First-principles data

cubic NaCaCrH6 [#216], Zn incorporated on the Cr sublattice, 1 out of 4 / PBEsol+DMFT / largest lasting moment of a d shell in the paramagnet: 3.236 μB / largest instantaneous moment of a d shell: 3.415 μB
rhombohedral Ta6Nb6PdPt3 [#146] / PBEsol / energy of formation: -0.4 eV/atom
tetragonal Ti6C2N [#136], (1 0 0) surface, slab thickness = 9.9 Å / HSE12s / theoretical band gap: 0.0 eV
V2W3CN4 [P3m1], neutral N vacancy (site 3 of 4), 40-atom cell, from the pure elements / r²SCAN / defect formation energy: 0.2 eV